Computed values

- SbI$_3$ adsorbed on hydroxylated α-cristobalite SiO$_2$(101) with 4.9 single Si–OH groups per nm², adsorbed without dissociation, 0.61/nm²: ωB97M-V//r2SCAN+rVV10 (remark: the same calculation in r2SCAN+rVV10 missed its lab check) adsorption energy E$_{ads}$ (negative = exothermic) -0.86 eV
- HfCl4 adsorbed on Si(100)-(2×1), with one F on each dimer atom, coverage 0.85 per nm², intact: RPBE-D3//r2SCAN+rVV10 (remark: not checked against measurements; at best metastable, as a reacted form is lower in r2SCAN+rVV10) adsorption energy E$_{ads}$ (negative = exothermic) -0.23 eV